Computed values

In11Sr3 (space group Immm, #71), r2SCAN-relaxed structure, a < b < c by LAK => Sharvin conductance per unit area through the (111) plane 0.381 ×10¹⁵ S/m²